| Formula | Space group | System | Method | Result |
|---|---|---|---|---|
| MgZnSiO4 | Pnma | - | HSE06 | V/N 11 Å³ per atom |
| sodium thallium indium selenide NaTlIn₂Se₄ | R3̄m, No. 166 | - | r2SCAN+rVV10 | total magnetic moment per atom 0.0 μB/atom |
| Ti₃GaNdPb₂SrO₁₂ | P1, No. 1 | - | r2SCAN | calculated density 7.27 g/cm3 |
| niobium indium carbide Nb₃InC₂ | P6₃/mmc, No. 194 | - | r2SCAN | V/N 14 Å³ per atom |
| W₃TeS₅(0001) surface | P31m, No. 157 | - | r2SCAN | E_surf 0.0 J/m² |
| TaZr₃Ca₂₃KO₃₂ | Amm2, No. 38 | - | r2SCAN0 | formation energy per atom -3.3 eV/atom |
| InZn₂AsSe₂ | Imm2, No. 44 | - | r2SCAN+rVV10 | formation energy per atom -0.6 eV/atom |
| beryllium aluminum oxide BeAl₂O₄ | Pnma, No. 62 | element: O | r2SCAN, initial state alone | mean initial-state E_B(O 1s) 525.93 eV; range of initial-state O 1s binding energies across sites 0.31 eV |
| Ca₁₆AuTi₁₅O₄₈ | P1, No. 1 | - | r2SCANh | calculated density 4.28 g/cm3; energy above the convex hull of competing phases 45 meV/atom |
| CuMgSi2O6 | P21/c | - | r2SCAN | calculated density 3.75 g/cm3; energy above the convex hull of competing phases 23 meV/atom; cohesive energy 5.77 eV/atom |
| calcium lead zirconium oxide Ca₂PbZrO₆ | R3, No. 146 | (101̄7)-oriented surface | r2SCAN | E_surf 1.1 J/m² |
| Li2Si2O5 | Ccc2 | - | r2SCAN | bulk modulus K 82 GPa |
| calcium rhodium hydride Ca₄Rh₃H₁₂ | Im3̄m, No. 229 | (321)-oriented surface | r2SCAN | E_surf 1.0 J/m² |
| U₂CaO₂Cl₁₀(001) surface | P1̄, No. 2 | - | r2SCAN+rVV10 | semilocal ionization energy 8.30 eV; electron affinity at the semilocal level 6.48 eV |
| LiCuCdSiSe4 | Pc | - | r2SCAN+rVV10 | V/N 23 Å³ per atom |
| europium rhodium gallium germanide EuRhGaGe | Pnma, No. 62 | - | r2SCAN | formation energy per atom -0.7 eV/atom |